Computed values

When Ir(111) on Ta2C(01−12) (anti-CdI2 structure) is calculated with r2SCAN+rVV10, the spacing is 1.83 Å.
When Pm-3m TiRu(111) on P63/mmc C(0001) is calculated with r2SCAN+rVV10, the work of separation is 1.26 J/m², the shortest distance across is 2.28 Å and the contact potential is -0.06 eV.
When ZrAg on 6H-SiC(000-1) is calculated with r2SCAN with HSE06 band edges (remark: this method failed its lab check), the electron barrier is 1.66 eV and the hole barrier is 1.24 eV.
We ran r2SCAN+rVV10 on a CuPd(110)/BaF2(111) stack (remark: this method failed a lab check: a work of adhesion's change between two substrates) and found that its work of separation is 0.64 J/m², its work of adhesion (at most twice the metal's surface energy) is 0.64 J/m² and its contact angle is 132 degrees.